Computed values

MoSi2N4/MoSSe bilayer
functional: HSE06 with r2SCAN's spin-orbit shift
calculated E_g(MoSSe): 1.94 eV
calculated E_g(MoSi2N4): 2.40 eV

CdBr2 on GeSe
functional: HSE06 with r2SCAN's spin-orbit shift
calculated E_g(GeSe): 1.82 eV
calculated E_g(CdBr2): 4.38 eV

W0.75Mo0.25Te2/HfNBr bilayer
functional: HSE06 with r2SCAN's spin-orbit shift
calculated E_g(HfNBr): 2.97 eV
calculated E_g(W0.75Mo0.25Te2): 1.22 eV

MoS2/W0.75Mo0.25Se2 bilayer
functional: HSE06 with r2SCAN's spin-orbit shift
calculated E_g(W0.75Mo0.25Se2): 1.74 eV
calculated E_g(MoS2): 2.07 eV

Ca(OH)2/PtTeSe bilayer
functional: HSE06 with r2SCAN's spin-orbit shift
calculated E_g(PtTeSe): 1.13 eV
calculated E_g(Ca(OH)2): 5.13 eV

Bi2Te2Se on WSe2
functional: HSE06 with r2SCAN's spin-orbit shift
calculated E_g(WSe2): 1.72 eV

ZrS3/MgAl2Se4 bilayer
functional: HSE06 with r2SCAN's spin-orbit shift
calculated E_g(MgAl2Se4): 2.10 eV
calculated E_g(ZrS3): 2.01 eV

WSTe/SnSb2Te4 bilayer
functional: HSE06 with r2SCAN's spin-orbit shift
calculated E_g(SnSb2Te4): 0.585 eV
calculated E_g(WSTe): 1.65 eV

BiOI/SnS bilayer
functional: HSE06 with r2SCAN's spin-orbit shift
calculated E_g(SnS): 2.13 eV
calculated E_g(BiOI): 2.01 eV

GeSe/WSe2 bilayer
functional: HSE06 with r2SCAN's spin-orbit shift
calculated E_g(WSe2): 1.72 eV
calculated E_g(GeSe): 1.82 eV

YOI on In2Se3-oct
functional: HSE06 with r2SCAN's spin-orbit shift
calculated E_g(In2Se3-oct): 1.50 eV
calculated E_g(YOI): 4.44 eV

SnSe2/HgI2 bilayer
functional: HSE06 with r2SCAN's spin-orbit shift
calculated E_g(HgI2): 2.56 eV
calculated E_g(SnSe2): 1.45 eV

TeO2/InSe bilayer
functional: HSE06 with r2SCAN's spin-orbit shift
calculated E_g(InSe): 2.39 eV
calculated E_g(TeO2): 3.67 eV

SnSb2Te4/In2Se3-oct bilayer
functional: HSE06 with r2SCAN's spin-orbit shift
remark: unreliable, as it has next to no gap
calculated E_g(In2Se3-oct): 1.50 eV
calculated E_g(SnSb2Te4): 0.585 eV

SnO/phosphorene bilayer
functional: HSE06 with r2SCAN's spin-orbit shift
calculated E_g(phosphorene): 1.55 eV
calculated E_g(SnO): 3.96 eV

LaOCl/ZrSe3 bilayer
functional: HSE06 with r2SCAN's spin-orbit shift
calculated E_g(ZrSe3): 1.22 eV
calculated E_g(LaOCl): 5.90 eV

SnSb2Te4/TiNBr bilayer
functional: HSE06 with r2SCAN's spin-orbit shift
remark: unreliable, as it has next to no gap
calculated E_g(TiNBr): 1.60 eV
calculated E_g(SnSb2Te4): 0.585 eV

MgI2/SnSe2 bilayer
functional: HSE06 with r2SCAN's spin-orbit shift
calculated E_g(SnSe2): 1.45 eV
calculated E_g(MgI2): 4.25 eV

BiTeBr on CdI2
functional: HSE06 with r2SCAN's spin-orbit shift
calculated E_g(CdI2): 3.12 eV

SnSe2/GaSe bilayer
functional: HSE06 with r2SCAN's spin-orbit shift
calculated E_g(GaSe): 2.98 eV
calculated E_g(SnSe2): 1.45 eV

PtSSe/ZrS2 bilayer
functional: HSE06 with r2SCAN's spin-orbit shift
calculated E_g(ZrS2): 1.98 eV
calculated E_g(PtSSe): 2.11 eV

WSSe/MgAl2Se4 bilayer
functional: HSE06 with r2SCAN's spin-orbit shift
calculated E_g(MgAl2Se4): 2.10 eV
calculated E_g(WSSe): 1.90 eV

MgAl2S4/MoSi2N4 bilayer
functional: HSE06 with r2SCAN's spin-orbit shift
calculated E_g(MoSi2N4): 2.40 eV
calculated E_g(MgAl2S4): 3.02 eV

SnS2/antimonene bilayer
functional: HSE06 with r2SCAN's spin-orbit shift
remark: unreliable, as it has next to no gap
calculated E_g(antimonene): 1.47 eV
calculated E_g(SnS2): 2.46 eV